Calculated properties

formula; symmetry; system; method; remark; result
BaSr2Ag3O6; #12; -; SOGGA; -; cell volume per atom 15.0 A^3/atom
Ca4Ga6O12S; I-43m; -; HSE; -; "computed lowest direct bandgap 4.215 eV; median energy of optical excitations 10.25 eV"
InSbSe4; #13; -; HSE06+D3(BJ); doubtful; computed E_gap 0.75 eV
WIr4Ag3; #139; -; GGA-PBEsol; -; minimum optical phonon frequency ω_min at the Γ point (imaginary modes negative) 84.42 1/cm
V2Pt2Se7Te; P3m1; spins ferromagnetic; LDA; doubtful: it includes the strain energy of another functional's geometry; E_f -0.44 eV per atom
MoW2Al6; #21; -; PBEsol+DMFT; -; "largest local d moment surviving at long times in the paramagnet 0.208 μB; largest instantaneous d-shell magnetic moment 1.778 μB; ratio of the quasiparticle effective mass to the band mass 1.047"
Al2SeSCl2; #6; +1.2% uniaxial strain along [010]; LDA; -; average electron effective mass 0.38 m_e
VW3Se8; #25; -1.5% biaxial strain in the (010) plane; r2SCAN+rVV10; -; density of states within about 0.4 eV of the Fermi energy 0.286 states/eV per atom
TaPtSi; #62; +0.75% biaxial strain in the (001) plane; HSE12; -; computed E_gap 0.00 eV
CoRh2Se4; #12; -; r²SCAN; -; "density of states within about 0.2 eV of the Fermi energy 0.387 states/eV per atom; DOS spin polarization near EF -1.38 %; maximum site-projected spin moment 1.569 μB"
Ca2Fe2Pb2C; #12; -; LDA; -; density of states within about 0.2 eV of the Fermi energy 0.552 states/eV per atom
CoCuO4; #65; -; HSE; -; net spin moment 0.67 μB per atom
LuSc2ZnN; #123; -; HSE; -; E_f -1.01 eV per atom
Ti3IrCo2; #164; -; MACE-MPA-0 (machine-learned potential); -; cell volume per atom 14.0 A^3/atom
FeCo2Pt4Ni; #10; -; EAM (force field); without LO-TO splitting; highest-frequency Γ mode without LO–TO splitting 244 1/cm
EuNi4Sb2; #136; -; r²SCAN; -; "density of states within about 0.4 eV of the Fermi energy 1.509 states/eV per atom; DOS spin polarization near EF 38.60 %; maximum site-projected spin moment 6.745 μB; structural energy difference relative to the R-3m form 58.44 meV per atom"